Computed values

compound  symmetry  case  method  remark  result
MgHgZn3S5  R3m  -  DFT-PBEsol  -  harmonic mean of the directional hole effective masses 0.453 m₀; Voigt–Reuss–Hill shear modulus 24.98 GPa; E_VRH 66.84 GPa; elastic constant C11 106.2 GPa; elastic constant C12 49.11 GPa
AgNiSn  #139  -  DFT-r2SCAN  -  density 9.039 g/cm³; mean distance to the closest neighbouring atom 2.670 angstrom; unit cell dimension a 4.083 angstrom; c 12.58 angstrom; ⟨d⟩ from the Ag site to its 9 NNs 2.798 angstrom
Cd2SnPbGe2P2As2  P1  +0.8% biaxial strain in the (100) plane  DFT-PBEsol  without LO-TO splitting  maximum zone-center phonon frequency (no LO-TO splitting) 317 cm⁻¹
O5SSc2Sr3  #123  -  PET-MAD-S 1.6 (machine-learned potential)  -  V/N 16.2 A^3/atom
GeO4Ti  #14  -  DFT-r2SCAN  -  V/N 9.9 A^3/atom
BeCsSb  #187  -  HSEsol  -  calculated smallest valence-to-conduction band gap at the same k-point 1.296 eV
BeCdHgS3  #44  -  SevenNet-0 (machine-learned potential)  -  Voigt–Reuss–Hill shear modulus 20.53 GPa; E_VRH 55.37 GPa; ν (Hill average) 0.349; polycrystalline P-wave velocity 4.093 km/s; S-wave velocity of the polycrystalline material 1.973 km/s; Debye characteristic temperature from elastic data 235.8 K
Ga5In3N6As2  P3m1  -  DFT-r2SCAN  -  V/N 15.5 A^3/atom
GaSe2Y3  #71  +2% biaxial strain in the (001) plane  DFT-r2SCAN  -  lowest optical phonon frequency at Γ (imaginary shown as negative) 93.85 cm⁻¹
AlLaSi  #187  -  AM05+SOC  -  formation energy from the elements -0.68 eV/atom
BaO3Pd  #186  -  PBEsol+DMFT  -  maximum long-time d-shell magnetic moment in the paramagnetic phase 0.018 μ_B; max. instantaneous d moment 1.109 μ_B
C3NbSi3Sn  #6  -  DFT-PBEsol  -  lowest optical phonon frequency at Γ (imaginary shown as negative) 102.7 cm⁻¹